Q: What does r²SCAN give for an O atom (bonded to 2 Ga and 1 Zn; 2.95 Å from the defect) at an O vacancy holding one H (charge -1; as H on metal; the missing O was bonded to 1 In and 2 Ga; nearest metals Ga at 1.6 Å, In at 2.3 Å, Ga at 2.6 Å, Zn at 3.5 Å and Ga at 3.5 Å) in low-density non-crystalline InGaZnO4 (mass density 5.53 g/cm³) (remark: such values missed their lab check; a learned potential made the glass; metals trap two of the electrons, and in HSE06 such forms are almost never as stable as charge +1; includes a lasting rearrangement of the glass)?
A: The ¹⁷O QCC (C_Q) is 5.15 MHz and the electric field gradient asymmetry parameter is 0.81.